Computed values

| crystal | system | theory | remark | onset of the O K-edge absorption (where the cross-section reaches 0.25 Mb) [eV] | centroid of the O K-edge absorption (over 528 to 548 eV) [eV] | peak energy of the O K-edge absorption (1st of 3 peaks) [eV] | peak energy of the O K-edge absorption (2nd of 3 peaks) [eV] | peak energy of the O K-edge absorption (3rd of 3 peaks) [eV] |
|---|---|---|---|---|---|---|---|---|
| low-density a-InGaZnO4 model with ρ = 5.53 g·cm⁻³ | O atom (neighbours Ga at 1.84 Å (which has 4 O), In at 2.10 Å (4 O), In at 2.14 Å (4 O); 3.48 Å from the defect) at an O vacancy (charge 0; the missing O was bonded to 3 In and 1 Zn; nearest metals In at 1.7 Å, Zn at 2.0 Å, In at 2.5 Å, In at 2.9 Å and In at 2.9 Å), 1 eV smearing, energy calibration from the experimental ZnO peak position | r²SCAN with half a core hole | such values missed their lab check; a learned potential made the glass | 531.48 | 538.51 | 535.8 | 538.5 | 546.9 |
| non-crystalline In–Ga–Zn oxide with [In]:[Ga]:[Zn] = 2:3:1 | O atom (of a hydroxyl; neighbours Ga at 2.02 Å (which has 5 O), Ga at 2.06 Å (5 O), Zn at 2.06 Å (5 O); H at 0.985 Å; 0.98 Å from the defect) at interstitial H (charge +1; as a hydroxyl; nearest metals Ga at 2.6 Å, Zn at 2.6 Å, Ga at 2.6 Å, Ga at 2.9 Å and Ga at 3.3 Å), 1 eV smearing, energy calibration from the experimental ZnO peak position | r²SCAN with half a core hole | such values missed their lab check; a learned potential made the glass | 534.22 | 540.68 | 537.7 | 539.6 | 543.1 |
| amorphous GaZnO_x (Ga/Zn = 2/1) | O atom (neighbours Ga at 1.79 Å (which has 4 O), Ga at 1.82 Å (4 O), Zn at 2.10 Å (5 O); 3.01 Å from the defect) at an O vacancy (charge +2; the missing O was bonded to 3 Ga; nearest metals Ga at 2.0 Å, Ga at 2.5 Å, Ga at 3.1 Å, Ga at 3.5 Å and Ga at 3.5 Å), 1 eV smearing, energy calibration from the experimental ZnO peak position | LAK with a full core hole on r²SCAN geometries | such values missed their lab check; a learned potential made the glass | 532.16 | 538.51 | 534.6 | 539.4 | 544.8 |
| amorphous Ga-Zn oxide (Ga:Zn = 5:1) | O atom (neighbours Ga at 1.85 Å (which has 4 O), Ga at 2.02 Å (4 O), Ga at 2.06 Å (5 O), Ga at 2.13 Å (6 O)), defect-free, quenched sample 8, 1 eV broadening, energy scale calibrated to ZnO's measured peak | r²SCAN with a full core hole | such values missed their lab check; a learned potential made the glass | 533.20 | 538.74 | 534.7 | 538.6 | 542.2 |